Calculated properties

N1 Te1 Zr1 (P4/nmm) / r2SCAN+rVV10 / states at Fermi level: 0.254 per eV per atom